First-principles data

RPBE on rescaled r²SCAN geometries run on orthorhombic titanium disilicide (TiSi₂) (Fddd), free-standing wire, 1.57 nm across and running along [100],, a shortest and c longest, Ti₂₂Si₄₄ per period, 66 atoms in total (remark: not checked against measurements; partly reconstructed from the ideal cut) finished: energy per atom relative to the bulk crystal at 0 K = 0.380 eV/atom, surface excess energy based on nominal area at 0 K = 1.67 J/m2